{"formula": "isolated Cu adatom at the A-type step (square microfacet) of Mg(0001)", "xc": "RPBE", "remark": "the same calculation in r2SCAN+rVV10 missed its lab check on metal adatoms; the adatom is metastable, as it's lower once it enters or rearranges the surface", "adsorption energy at the step's foot, from the free atom (negative if bound) [eV]": -2.812}
{"formula": "bare m-HfO2(-111)", "case": "band of the Hf-F stretch of F bonded to Hf and Mo (mixed with the Hf-F stretch of F bonded to two Hf; the 3rd highest in wavenumber of 3 such; one mode per cell) at the reacting site after the step MoF6 → MoF5* + F*, 1.3 nm² cell", "xc": "r2SCAN+rVV10", "remark": "not checked against measurements; other bonds also changed, which the equation doesn't show; the product may have lower forms; less sure, as it couples to atoms that were held", "infrared intensity (per cell, field normal to the surface) [km/mol]": 14}
{"formula": "solid Ga(C8H11N2)2(Me) (C8H11N2 has SMILES CC(C)N=Cc1ccc[n-]1)", "case": "molecular crystal, space group P21/c, 8 formula units per primitive cell, hypothetical packing copied from the Al analogue", "xc": "r2SCAN-D4//rev-vdW-DF2", "remark": "the same calculation in rev-vdW-DF2 missed its lab check on differences between like compounds", "static sublimation energy (no vibrations) [kJ/mol]": 127.1, "sublimation enthalpy at 298 K (estimated as the static energy minus 2RT) [kJ/mol]": 122.1, "D4 dispersion part of the static sublimation energy [kJ/mol]": 79.6}
{"formula": "β-Si3N4", "sg": "P63/m", "case": "interstitial H next to interstitial H, net spin 1 μB at charge -1 and 0 μB at charge -2, in a metastable form at charge -1", "xc": "r²SCAN", "remark": "one charge is never the lowest (negative U); the pair isn't bound at some charges; from an extrapolated curve; such barriers missed their lab check, and real ones can be far lower", "classical capture barrier from the configuration-coordinate curves (hole capture at charge -2) [eV]": 0.88}